DFT results

Sn3VSe8 [P-3m1], biaxial ε∥ = -2.25%, (0001) plane by r²SCAN+SOC -> magnetic moment 0.09 Bohr magnetons per atom
Pt6CrMo [P4/mmm], biaxial ε∥ = +1%, (100) plane by PBEsol -> magnetic moment 0.53 Bohr magnetons per atom
HgMnTe2 [R-3m], parallel spin alignment by LDA -> magnetic moment 0.73 Bohr magnetons per atom
Co5MoWTi [Amm2] by r2SCAN -> magnetic moment 0.46 Bohr magnetons per atom
FeB [Cmcm], 120° spiral magnetic order by LDA -> magnetic moment 0.00 Bohr magnetons per atom [experimental value: FeB (FeB type, Pnma): saturation moment per atom = 0.56 μB (bulk magnetic measurements)]
NiSnCl6 [R-3] by SCAN+rVV10 -> magnetic moment 0.25 Bohr magnetons per atom
RhMgF6 [R-3] by r2SCAN -> magnetic moment 0.12 Bohr magnetons per atom
Cu4Ni2PtCo [I4mm] by MS-B86bl -> magnetic moment 0.35 Bohr magnetons per atom
Cu5PtCo [R3m], +2.4% (0001) biaxial strain, out-of-plane dimension fixed by PBEsol -> magnetic moment 0.22 Bohr magnetons per atom
MnCu2SbS4 [Fmm2], ↑↑↓ by PBEsol -> magnetic moment 0.15 Bohr magnetons per atom
MnVSe3 [P21/m] by TM -> magnetic moment 0.00 Bohr magnetons per atom
PtFe2Mn [I-4m2], in the unit cell of MoFe2Pt by LDA (remark: doubtful) -> magnetic moment 0.44 Bohr magnetons per atom
Ni10HgAu [C2/m], +4.5% shear strain between [010] and [100] by HSE12s (remark: doubtful: the cells may be in different spin or electronic states, so their differences needn't come from the stated change) -> magnetic moment 0.73 Bohr magnetons per atom
Cu2Co5Ru [P-6m2], sheared by +1.12% between the [11-20] and [0001] axes by PBEsol -> magnetic moment 0.98 Bohr magnetons per atom
RhFe7 [Fm-3m], on the lattice of RhNi7 by HSE06 -> magnetic moment 2.75 Bohr magnetons per atom
CoSeS [Pmn21], spins ferromagnetic by r2SCAN -> magnetic moment 0.33 Bohr magnetons per atom